## first intermediate in the aqueous cleavage of the Si-Ge bond of SiH2(OH)-GeH3 (a cluster model of SiGe) by F⁻, 3 further explicit waters, etchant at 1 mol/L, associative path; at this point: adduct
ωB97M-V/SMD//B3LYP-D4 results
Si-Ge WBO (bond to leaving group): 0.92
IAO atomic charge at the Si centre: 0.96 e
IAO charge on the leaving Ge: 0.12 e
Wiberg bond index (WBI) for the new Si-F bond: 0.35

## the second intermediate in the aqueous cleavage of the Si-Ge bond of Si(GeH3)2(OH)-GeH3 (a cluster model of SiGe) by F⁻, 3 further explicit waters, etchant at 1 mol/L, associative path; at this point: with the bond broken and a new group on the center
ωB97M-V/SMD//B3LYP-D4 results
Si-Ge WBO (bond to leaving group): 0.13
IAO atomic charge at the Si centre: 1.14 e
IAO charge on the leaving Ge: -0.34 e
Wiberg bond index (WBI) for the new Si-F bond: 0.55

## second transition state in the aqueous oxidation of the Si-Ge bond of SiH3-GeH3 (a cluster model of SiGe) by H2O2, 3 further explicit waters, etchant at 1 mol/L, multistep oxidation; at this point: Ge-O forms, Si-Ge breaks, O-O breaks and H transfer
ωB97M-V/SMD//B3LYP-D4 results
Si-Ge WBO (bond to leaving group): 0.72
IAO atomic charge at the Si centre: 0.68 e
IAO charge on the leaving Ge: 0.15 e

## transition state 1 in the aqueous-phase Si–Ge scission of the SiGe model cluster SiHF2-GeH3 by HF, 3 further explicit waters, etchant at 1 mol/L, associative path; at this point: Si-F forms and H transfer
ωB97M-V/SMD//B3LYP-D4 results
Si-Ge WBO (bond to leaving group): 0.95
IAO atomic charge at the Si centre: 1.35 e
IAO charge on the leaving Ge: 0.19 e
Wiberg bond index (WBI) for the incipient Si–F bond: 0.13

## first intermediate in the aqueous oxidation of the Si-Ge bond of SiH2(OH)-Ge(GeH3)3 (a cluster model of SiGe) by peracetic acid, 3 further explicit waters, etchant at 1 mol/L, multistep oxidation; at this point: adduct
ωB97M-V/SMD//B3LYP-D4 results
Si-Ge WBO (bond to leaving group): 0.87
IAO atomic charge at the Si centre: 0.95 e
IAO charge on the leaving Ge: -0.20 e

## SiGe model cluster SiH(GeH3)2-GeH3 at the second transition state of its silicon–germanium bond scission by HF in aqueous medium, 3 further explicit waters, etchant at 1 mol/L, associative path; at this point: Si-Ge breaks and H transfer
ωB97M-V/SMD//B3LYP-D4 results
Si-Ge WBO (bond to leaving group): 0.15
IAO atomic charge at the Si centre: 0.75 e
IAO charge on the leaving Ge: -0.31 e

## 2nd TS for Si-Ge cleavage with HF2⁻(aq) as the etching species and the SiH2F-GeH3 cluster standing in for SiGe, 3 further explicit waters, etchant at 1 mol/L, associative path; at this point: Si-Ge breaks
ωB97M-V/SMD//B3LYP-D4 results
Si-Ge WBO (bond to leaving group): 0.33
IAO atomic charge at the Si centre: 1.38 e
IAO charge on the leaving Ge: -0.28 e

## the intermediate in the aqueous oxidation of the Si-Ge bond of SiH2(OH)-Ge(SiH3)3 (a cluster model of SiGe) by HO2⁻, 3 further explicit waters, etchant at 1 mol/L, multistep oxidation; at this point: adduct
ωB97M-V/SMD//B3LYP-D4 results
Si-Ge WBO (bond to leaving group): 0.56
IAO atomic charge at the Si centre: 1.15 e
IAO charge on the leaving Ge: -0.45 e

## first transition state in the aqueous oxidation of the Si-Ge bond of Si(GeH3)(OH)2-GeH3 (a cluster model of SiGe) by peracetic acid, 3 further explicit waters, etchant at 1 mol/L, multistep oxidation; at this point: Si-O forms and 2 H transfers
ωB97M-V/SMD//B3LYP-D4 results
Si-Ge WBO (bond to leaving group): 0.88
IAO atomic charge at the Si centre: 1.15 e
IAO charge on the leaving Ge: 0.13 e
Wiberg bond index (WBI) for the incipient Si–O bond: 0.26

## first intermediate in the aqueous cleavage of the Si-Ge bond of Si(OSiH3)3-GeH3 (a cluster model of SiGe under its native oxide) by water, 3 further explicit waters, in pure water, associative path; at this point: adduct
ωB97M-V/SMD//B3LYP-D4 results
Si-Ge WBO (bond to leaving group): 0.87
IAO atomic charge at the Si centre: 1.53 e
IAO charge on the leaving Ge: 0.13 e

## the first transition state in the aqueous cleavage of the Si-Ge bond of SiH(SiH3)2-GeH3 (a cluster model of SiGe) by HF2⁻, 3 further explicit waters, etchant at 1 mol/L, associative path; at this point: Si-F forms
ωB97M-V/SMD//B3LYP-D4 results
Si-Ge WBO (bond to leaving group): 0.81
IAO atomic charge at the Si centre: 0.31 e
IAO charge on the leaving Ge: 0.04 e
Wiberg bond index (WBI) for the incipient Si–F bond: 0.21

## the first transition state in the aqueous oxidation of the Si-Ge bond of Si(OH)3-GeH3 (a cluster model of SiGe) by HO2⁻, 3 further explicit waters, etchant at 1 mol/L, multistep oxidation; at this point: Si-O forms
ωB97M-V/SMD//B3LYP-D4 results
Si-Ge WBO (bond to leaving group): 0.85
IAO atomic charge at the Si centre: 1.57 e
IAO charge on the leaving Ge: 0.10 e
Wiberg bond index (WBI) for the incipient Si–O bond: 0.21

## first intermediate in the aqueous cleavage of the Si-Ge bond of Si(GeH3)(OH)2-GeH3 (a cluster model of SiGe) by water (helped by H3PO4), 3 further explicit waters, etchant at 1 mol/L, associative path; at this point: adduct
ωB97M-V/SMD//B3LYP-D4 results
Si-Ge WBO (bond to leaving group): 0.81
IAO atomic charge at the Si centre: 1.19 e
IAO charge on the leaving Ge: 0.04 e

## first intermediate in the aqueous cleavage of the Si-Ge bond of Si(GeH3)(OH)2-GeH3 (a cluster model of SiGe) by two HF, 3 further explicit waters, etchant at 1 mol/L, its parts already together, associative path; at this point: adduct
ωB97M-V/SMD//B3LYP-D4 results
Si-Ge WBO (bond to leaving group): 0.90
IAO atomic charge at the Si centre: 1.20 e
IAO charge on the leaving Ge: 0.14 e
Wiberg bond index (WBI) for the new Si-F bond: 0.45

## first intermediate in the aqueous oxidation of the Si-Ge bond of SiH2(OH)-Ge(SiH3)3 (a cluster model of SiGe) by H2O2, 3 further explicit waters, etchant at 1 mol/L, multistep oxidation; at this point: adduct
ωB97M-V/SMD//B3LYP-D4 results
Si-Ge WBO (bond to leaving group): 0.84
IAO atomic charge at the Si centre: 0.98 e
IAO charge on the leaving Ge: -0.35 e

## first intermediate in Si–Ge bond rupture by aqueous NH2O⁻ attack on a SiH2(GeH3)–GeH3 cluster representing SiGe, 3 further explicit waters, etchant at 1 mol/L, associative path; at this point: adduct
ωB97M-V/SMD//B3LYP-D4 results
Si-Ge WBO (bond to leaving group): 0.72
IAO atomic charge at the Si centre: 0.59 e
IAO charge on the leaving Ge: -0.01 e
Wiberg bond index (WBI) for the new Si-O bond: 0.41

## first transition state in the aqueous cleavage of the Si-Ge bond of Si(GeH3)(OH)2-GeH3 (a cluster model of SiGe) by water (helped by ethylenediamine), 3 further explicit waters, etchant at 1 mol/L, associative path; at this point: Si-O forms and H transfer
ωB97M-V/SMD//B3LYP-D4 results
Si-Ge WBO (bond to leaving group): 0.86
IAO atomic charge at the Si centre: 1.26 e
IAO charge on the leaving Ge: 0.10 e
Wiberg bond index (WBI) for the incipient Si–O bond: 0.41

## first TS of Si-Ge cleavage (SiGe cluster model SiH(GeH3)(SiH3)-GeH3, etching species F⁻, aqueous), 3 further explicit waters, etchant at 1 mol/L, associative path; at this point: Si-F forms
ωB97M-V/SMD//B3LYP-D4 results
Si-Ge WBO (bond to leaving group): 0.81
IAO atomic charge at the Si centre: 0.35 e
IAO charge on the leaving Ge: 0.05 e
Wiberg bond index (WBI) for the incipient Si–F bond: 0.21

## third transition state of the Si-Ge bond rupture mechanism in the wet etching of SiGe by aqueous HF2⁻ (cluster model SiH3-GeH3), 3 further explicit waters, etchant at 1 mol/L, associative path; at this point: 2 H transfers
ωB97M-V/SMD//B3LYP-D4 results
Si-Ge WBO (bond to leaving group): 0.04
IAO atomic charge at the Si centre: 1.07 e
IAO charge on the leaving Ge: -0.11 e

## transition state in the aqueous oxidation of the Si-Ge bond of Si(GeH3)(OH)2-GeH3 (a cluster model of SiGe) by H2SO5, 3 further explicit waters, etchant at 1 mol/L, its parts already together, one-step oxidation; at this point: Si-O forms, Ge-O forms, Si-Ge breaks, O-O breaks and 2 H transfers
ωB97M-V/SMD//B3LYP-D4 results
remark: a structure keeps a stray imaginary mode
Si-Ge WBO (bond to leaving group): 0.75
IAO atomic charge at the Si centre: 1.21 e
IAO charge on the leaving Ge: 0.15 e
Wiberg bond index (WBI) for the incipient Si–O bond: 0.29

## the first intermediate in the aqueous cleavage of the Si-Ge bond of SiH2(OH)-GeH3 (a cluster model of SiGe) by HF2⁻, 3 further explicit waters, etchant at 1 mol/L, associative path; at this point: adduct
ωB97M-V/SMD//B3LYP-D4 results
Si-Ge WBO (bond to leaving group): 0.94
IAO atomic charge at the Si centre: 0.93 e
IAO charge on the leaving Ge: 0.14 e
Wiberg bond index (WBI) for the new Si-F bond: 0.39

## second intermediate in the aqueous oxidation of the Si-Ge bond of SiH2(OH)-GeH3 (a cluster model of SiGe) by H2O2, 3 further explicit waters, etchant at 1 mol/L, multistep oxidation; at this point: adduct
ωB97M-V/SMD//B3LYP-D4 results
Si-Ge WBO (bond to leaving group): 0.96
IAO atomic charge at the Si centre: 0.84 e
IAO charge on the leaving Ge: 0.19 e

## second transition state in the aqueous oxidation of the Si-Ge bond of Si(OSiH3)(GeH3)2-GeH3 (a cluster model of SiGe under its native oxide) by HO2⁻, 3 further explicit waters, etchant at 1 mol/L, multistep oxidation; at this point: Ge-O forms, Si-Ge breaks, O-O breaks and H transfer
ωB97M-V/SMD//B3LYP-D4 results
Si-Ge WBO (bond to leaving group): 0.62
IAO atomic charge at the Si centre: 0.88 e
IAO charge on the leaving Ge: 0.07 e

## transition state in the aqueous oxidation of the Si-Ge bond of SiH(GeH3)2-GeH3 (a cluster model of SiGe) by H2O2, 3 further explicit waters, etchant at 1 mol/L, one-step oxidation; at this point: Si-O forms, Ge-O forms, Si-Ge breaks, O-O breaks and 3 H transfers
ωB97M-V/SMD//B3LYP-D4 results
Si-Ge WBO (bond to leaving group): 0.68
IAO atomic charge at the Si centre: 0.53 e
IAO charge on the leaving Ge: 0.19 e
Wiberg bond index (WBI) for the incipient Si–O bond: 0.49